First-principles data

compound & space group & system & theory & result \\
\hline
tetragonal Sc$_{4}$NiRu$_{3}$ & P4/mmm & 99Ru Mössbauer spectroscopy & DFT-r2SCAN & mean isomer shift δ with respect to metallic ruthenium -0.08 mm/s \\
NaPaBr6 & C2/m & - & r2SCAN+rVV10 & sodium electric field gradient (V$_{zz}$) 0.43 ×10²¹ V/m²; Na-site field-gradient asymmetry parameter 0.73; absolute value of the nuclear quadrupole coupling constant of sodium 1.09 MHz; highest pure quadrupole resonance frequency of sodium 0.593 MHz; protactinium electric field gradient (V$_{zz}$) 1.82 ×10²¹ V/m²; Pa-site field-gradient asymmetry parameter 0.95 \\
tetragonal Ti$_{2}$RuGa$_{2}$ & P4/mbm & - & DFT-r2SCAN & modulus of elasticity in shear 99.3 GPa; elastic modulus 247 GPa; Poisson's coefficient ν 0.24; calculated density 7.42 g cm⁻³; incompressibility K 159 GPa; elastic anisotropy index Aᵁ 0.52 \\
tetragonal BaCaRhIn$_{2}$ & P4/mmm & - & DFT-r2SCAN & free-carrier plasma energy without interband screening 2.79 eV; lowest-energy plasmon 10.58 eV; fraction of incident sunlight absorbed by an opaque specimen 53 %; visible light transmittance of a 10 nm film 28 %; spectral width of the hyperbolic regime 0.00 eV; average interband contribution to Im(ε) in the 800–2500 nm range 16 \\
tetragonal CdSnBi$_{2}$ & I-42d & - & r2SCAN+rVV10 & Cd–Bi nearest-neighbor distance 2.88 Å; Sn–Bi nearest-neighbor distance 2.92 Å \\
SrMgGa3 & Cmcm & - & DFT-r2SCAN & imaginary part of the interband dielectric function at 3 eV 16; imaginary part of the interband dielectric function at 5 eV 5.1 \\
β-MnTe$_{2}$O$_{5}$ & - & - & r2SCAN+U & absolute local spin moment on Mn including SOC 4.25 Bohr magnetons \\
monoclinic Sc$_{6}$SnSb$_{2}$Se$_{3}$ & C2/m & - & DFT-r2SCAN & unscreened plasma frequency 3.69 eV; root-mean-square Fermi velocity 5.79 ×10⁵ m/s; electrical resistivity times electron MFP 21.5 ×10⁻¹⁶ Ω m²; min. plasma freq. 3.55 eV; maximum plasma frequency 3.80 eV; ρλ product along the best axis 20.5 ×10⁻¹⁶ Ω m² \\
tetragonal Y$_{2}$Pd$_{3}$AgSn$_{4}$ & P-4m2 & - & DFT-r2SCAN & g(E$_{F}$) 0.41 per eV per atom \\
Na4US5 & I4/m & - & DFT-r2SCAN & energy above the convex hull 31 meV per atom; cohesive energy of the solid 3.90 eV atom⁻¹; calculated density 3.67 g cm⁻³; formation energy with SOC -1.463 eV atom⁻¹ \\
hexagonal Sc$_{6}$Bi$_{2}$As & P-62m & - & DFT-r2SCAN & mean atomic volume 22.9 Å3/atom \\
monoclinic NaInSnBr$_{4}$ & P2$_{1}$/m & - & r2SCAN+rVV10 & number of electrons in occupied 4p states per Br atom 5.4; centroid of the occupied Br 4p PDOS (E$_{VBM}$ = 0) -2.04 eV \\
triclinic Li$_{3}$Pu$_{2}$Br$_{8}$ & P-1 & - & DFT-HSE06 & calculated minimum direct band gap 0.37 eV \\
tetragonal RhGa$_{4}$Al & I4/mcm & - & DFT-r2SCAN & imaginary part of the interband dielectric function at 3 eV 20; imaginary part of the interband dielectric function at 5 eV 8.7 \\
orthorhombic CrFe$_{2}$B$_{4}$ & Immm & - & DFT-r2SCAN & free-carrier plasma energy without interband screening 2.90 eV; lowest bare plasma energy over all polarisations 2.25 eV; lowest-energy plasmon 23.94 eV; fraction of incident sunlight absorbed by an opaque specimen 47 %; visible light transmittance of a 10 nm film 25 %; spectral width of the hyperbolic regime 0.00 eV \\
tetragonal Ti$_{4}$Fe$_{3}$Pd & P4/mmm & - & DFT-r2SCAN & (ρλ)_max (worst transport axis) 11.1 ×10⁻¹⁶ Ω m²; current spin polarisation P 69 % \\
rhombohedral CsWBr$_{6}$ (cesium hexabromotungstate(V)) & R3m & - & r2SCAN+U+rVV10 & opposite-spin valence band edge below the VBM 0.22 eV; absolute difference between majority- and minority-spin CBM energies 0.69 eV \\
orthorhombic Zr$_{2}$ZnIn$_{5}$ & Pbam & - & DFT-r2SCAN & volume-specific absorption cross-section σ$_{abs}$/V of a small sphere in H₂O (400–700 nm) 12 μm²/μm³; volume-specific absorption cross-section σ$_{abs}$/V of a small sphere in H₂O (700–1350 nm) 7.0 μm²/μm³ \\
orthorhombic LaRuAl & Pnma & - & DFT-r2SCAN & La 5d contribution to N(E$_{F}$) in states per eV per La atom 0.48; La 4f contribution to N(E$_{F}$) in states per eV per La atom 0.081; Ru 4d contribution to N(E$_{F}$) in states per eV per Ru atom 0.54; Al 3p contribution to N(E$_{F}$) in states per eV per Al atom 0.34 \\
hexagonal HoGa$_{3}$ & P6$_{3}$/mmc & - & DFT-r2SCAN & free-carrier plasma energy without interband screening 5.00 eV; lowest bare plasma energy over all polarisations 4.64 eV; lowest-energy plasmon 14.36 eV; plasmonic figure of merit −ε′/ε″ at 633 nm 0.49; fraction of incident sunlight absorbed by an opaque specimen 29 %; visible light transmittance of a 10 nm film 12 % \\
orthorhombic NiIn$_{2}$ & Fddd & - & DFT-r2SCAN & (ρλ)_max (worst transport axis) 20.1 ×10⁻¹⁶ Ω m² \\
orthorhombic Ti$_{3}$VRu$_{4}$ & Pmmm & - & DFT-r2SCAN & magnetization M 0.00 Bohr magnetons per atom \\
tetragonal Ba$_{2}$Eu$_{2}$Cu$_{2}$Ti$_{2}$O$_{11}$ & P4/mmm & - & r2SCAN+U & magnetization M 0.00 Bohr magnetons per atom \\
orthorhombic AgHg$_{2}$BS$_{4}$ & Pmn2$_{1}$ & - & DFT-r2SCAN & linear pressure coefficient of E$_{g}$ 48.8 meV/GPa; calculated V(dE_g/dV) -3.27 eV; calculated volume deformation potential of the minimum direct band gap -3.22 eV; incompressibility K 67.0 GPa \\
hexagonal Sr$_{2}$PdCuSb$_{2}$ & P-6m2 & - & r2SCAN+rVV10 & Sr 4d contribution to N(E$_{F}$) in states per eV per Sr atom 0.13; Pd 4d contribution to N(E$_{F}$) in states per eV per Pd atom 0.25; Cu 3d contribution to N(E$_{F}$) in states per eV per Cu atom 0.099; Sb 5s contribution to N(E$_{F}$) in states per eV per Sb atom 0.012; Sb 5p contribution to N(E$_{F}$) in states per eV per Sb atom 0.35 \\
scheelite-type potassium tetraoxotechnetate(VII) & - & - & DFT-r2SCAN & 16 component of the elastic stiffness tensor in Voigt notation -4.0 GPa \\
orthorhombic SrMg$_{2}$Pt & Cmcm & - & DFT-r2SCAN & Sr 4d contribution to N(E$_{F}$) in states per eV per Sr atom 0.78; Pt 5d contribution to N(E$_{F}$) in states per eV per Pt atom 0.16 \\
tetragonal YMg$_{7}$ & I4/mmm & - & DFT-r2SCAN & (ρλ)_max (worst transport axis) 22.2 ×10⁻¹⁶ Ω m² \\
needle-like strontium hafnium selenide & Pnma & - & r2SCAN+rVV10 & number of electrons in occupied 5d states per Hf atom 2.6; number of electrons in occupied 4p states per Se atom 4.9; centroid of the occupied Se 4p PDOS (E$_{VBM}$ = 0) -2.68 eV \\
orthorhombic K$_{2}$OsCOBr$_{5}$ & Pnma & - & r2SCAN+rVV10 & B$_{0}$ 17 GPa \\
Rb3CeNd2Se6 & C2/m & - & r2SCAN+rVV10 & formation energy per atom -2.02 eV atom⁻¹ \\
monoclinic CaPdSi & P2$_{1}$/c & - & DFT-r2SCAN & mean Bader atomic volume of calcium 13.6 Å³; mean Bader atomic volume of palladium 24.6 Å³; mean Bader atomic volume of silicon 20.6 Å³ \\